DFT results

## Hf4GeN2 in Cmcm, No. 63
r2SCAN results
modulus of rigidity: 99.9 GPa
E: 256 GPa
Poisson's ratio: 0.28
mass density: 13 g/cm^3
B: 198 GPa
universal anisotropy index A^U: 0.49

## V3Cr3Ga2 in R32, No. 155
r2SCAN results
second-order elastic constant C11: 230 GPa
second-order elastic constant C12: 64.3 GPa
second-order elastic constant C13: 40.9 GPa
second-order elastic constant C33: 255 GPa
second-order elastic constant C44: 81.7 GPa
second-order elastic constant C14: 10.4 GPa

## Ho3FeB7 in Cmcm, No. 63
r2SCAN results
V_zz(Fe): 2.23 ×10²¹ V/m²
EFG asymmetry (Fe): 0.95

## Y2BiP in R-3m
HSE06 results
computed E_gap with SO coupling: 0.00 eV

## LaAu11Ga in C2/m, No. 12
r2SCAN results
La 5d electron count per atom (filled states): 2.0
DOS-weighted average of E − E_F over occupied La 5d states: -3.45 eV
La 4f electron count per atom (filled states): 0.2
DOS-weighted average of E − E_F over occupied La 4f states: -2.51 eV
Au 5d electron count per atom (filled states): 9.7
DOS-weighted average of E − E_F over occupied Au 5d states: -4.56 eV

## La4RuPt2 in Pbam
r2SCAN results
N(E_F) with SOC: 0.53 per eV per atom
E_coh (SOC): 5.35 eV atom⁻¹

## YAsSe in I4/mmm, No. 139
r2SCAN results
V_zz(Se): -3.86 ×10²¹ V/m²
EFG asymmetry (Se): 0.00

## Sr3RhO6 in C2/m, No. 12
HSE06 results
computed smallest valence-to-conduction band separation at the same k-point: 1.61 eV